Compound  System  Theory  Remark  Zn 1s BE shift (initial state only) vs. mean Zn BE of the defect-free film [eV]  Zn 1s binding energy shift in the initial-state approximation, relative to the same atom without the defect [eV]
amorphous InGaZnO4 (cooled at 3 K/ps)  Zn atom (bonded to 4 O; to 5 O without the defect; 2.49 Å from the defect) at an O vacancy holding one H (charge -1; as H on metal; the missing O was bonded to 1 In, 1 Ga and 2 Zn; nearest metals Ga at 1.7 Å, Zn at 1.9 Å, In at 2.4 Å, Zn at 2.5 Å and Ga at 3.5 Å)  DFT-r2SCAN  not checked against measurements; a learned potential made the glass; it may ionize in a larger cell; metals trap two of the electrons, and in HSE06 such forms are almost never as stable as charge +1; without the cell's charged background, about 0.2 eV higher per unit of positive charge; with the core hole its sign may differ  0.14  0.29